Si(100)-(2×1), with one OH and one H on each dimer, and every OH on the same side of the row, etch step (*Si)2(*SiH)Si(OH) + H2O(g) + H2O(g) → (*Si)(*SiH)Si(OH)2 + *SiH + H2O(g) (H2O breaking the Si-Si back bond, with a second H2O as the proton's relay), 1.18 nm² cell by transition-state theory on HSE06-D3(BJ)//r2SCAN+rVV10 (remark: r2SCAN+rVV10 missed its lab check on barriers; a higher saddle may lie on the way) => log10 of the rate constant of crossing the barrier in s⁻¹ (from the adsorbed state, 25 °C) -17.8, log10 of the rate constant of crossing the barrier in s⁻¹ (from the adsorbed state, 250 °C) -5.2, log10 of the rate constant of crossing the barrier in s⁻¹ (from the adsorbed state, 600 °C) 1.6
OH-terminated α-cristobalite SiO2(101), 4.9 single SiOH/nm², reaction O-H* + Ni(acac)2 → O-Ni(acac)* + Hacac (first ligand exchange), 1.63 nm² cell by transition-state theory on HSE06-D3(BJ)//r2SCAN+rVV10 (remark: r2SCAN+rVV10 missed its lab check on barriers; a spin crossing wasn't calculated; its electronic state is in doubt; the products lie above the transition state) => log10 of the rate constant of crossing the barrier in s⁻¹ (from the adsorbed state, 100 °C) 1.6, log10 of the rate constant of crossing the barrier in s⁻¹ (from the adsorbed state, 200 °C) 4.0, log10 of the rate constant of crossing the barrier in s⁻¹ (from the adsorbed state, 300 °C) 5.6, log10 of the rate constant of crossing the barrier in s⁻¹ (from the adsorbed state, 400 °C) 6.6
clean Si(001)-(2×1) with a subsurface Ge atom under the reaction site, reaction AsH3(g) → AsH2* + H* (dissociative adsorption) at the two atoms of one dimer (bare Si and bare Si), 2.36 nm² cell by transition-state theory on HSE06-D3(BJ)//r2SCAN+rVV10 (remark: r2SCAN+rVV10 missed its lab check on barriers) => log10 of the rate constant of crossing the barrier in s⁻¹ (from the adsorbed state, 400 °C) 8.3, log10 of the rate constant of crossing the barrier in s⁻¹ (from the adsorbed state, 600 °C) 9.3, log10 of the rate constant of crossing the barrier in s⁻¹ (from the adsorbed state, 800 °C) 9.9, log10 of the rate constant of crossing the barrier in s⁻¹ (from the adsorbed state, 1000 °C) 10.4